Crystal  Symmetry  Method  Result
kesterite-type Cu2ZnGeTe4  -  r2SCAN  volume 27 Å^3/atom
Sb4Se4TeS  C2/m, no. 12  r²SCAN+D3(BJ)  average distance from Te to its 6 nearest neighbors 3.074 Å; average distance from S to its 6 nearest neighbors 2.965 Å